Calculated properties

Compound, Case, Method, Remark, Enthalpy at 298 K relative to the separated reactants [kJ/mol]
"reactant-side complex (gas-phase ligand exchange, GaH2F + AlH3 → GaH3 + AlH2F)", singlet, r2SCAN-D4//ωB97X-D3(BJ), not checked against measurements, -117.0